RPBE on rescaled r²SCAN geometries run on Al3Pd2 (P-3m1), suspended (0001)-oriented film, 3.1 nm in thickness,, 30 atomic layers thick, terminated on each side by Al 1.02 Å above the next Pd plane before relaxation, current in the [1-100] direction at 300 K (remark: not checked against measurements) finished: ballistic conductance divided by width (Gb/W) = 21.8 G₀/nm, ballistic conductance per unit cross-sectional area = 0.539 ×10¹⁵ S/m², ballistic conductance per unit area relative to bulk = 0.963, conductivity ratio σ/σ_bulk assuming equal, constant relaxation times = 0.893